Simulation summary

With r2SCAN, we obtain for the Sc_La defect in Ga₈NiLa₂ in Cmmm, No. 65 (1 in 6) a ΔE_sub of -0.08 eV.

With PBEsol, we obtain for Au substituting for Ag (site 3 of 3) in Ca2Ag4ZnAl3 in P-4m2 (1 in 16) a ΔE_sub of -1.04 eV.

With PBEsol, we obtain for the Au_Zn defect in ZnAg₂Cl₄ in I-4, No. 82 (1 in 5) a ΔE_sub of 3.15 eV.

Calculations on the Ga_Al defect in Al₂Pt₄LaMg in R-3m, No. 166 (1 in 8) with TM (remark: doubtful: it includes the strain energy of another functional's geometry) yield a ΔE_sub of 0.43 eV.

With r2SCAN, we obtain for Mg substituting for Zn in BaZnPb in P63/mmc (1 in 8) a ΔE_sub of 0.03 eV.

Calculations on Pb substituting for Ge in half-Heusler TiPtGe in F-43m (1 in 8) with r²SCAN+rVV10 yield a ΔE_sub of 1.37 eV.

Calculations on Pb substituting for Ga in HfZn3Ga3 in R-3m (1 in 12) with rev-vdW-DF2 (remark: doubtful: it includes the strain energy of another functional's geometry) yield a ΔE_sub of 0.99 eV.

Calculations on Pb substituting for Si (site 1 of 2) in Ti2SiMoC4 in P3m1 (1 in 6) with r2SCAN yield a ΔE_sub of 2.16 eV.

With SCAN+rVV10, we obtain for the Sb_Sn defect (site 1 of 2) in SnMgO₂ in Pmm2, No. 25 (1 in 6) (remark: doubtful) a ΔE_sub of 1.45 eV.

With SevenNet-0 (machine-learned potential), we obtain for the Ag_Pd defect in NiPdSr₂As₄ in Pm, No. 6 (1 in 4) a ΔE_sub of 0.99 eV.

With r2SCAN, we obtain for the In_Cd defect (site 3 of 3) in Cd₇MgTe₈ in I-42m, No. 121 (1 in 14) a ΔE_sub of 1.01 eV.

With optB88-vdW, we obtain for the Ti_Sc defect (site 1 of 3) in AlIn₃Sc₃N₇ in R3m, No. 160 (1 in 9) (remark: doubtful: it includes the strain energy of another functional's geometry) a ΔE_sub of 0.93 eV.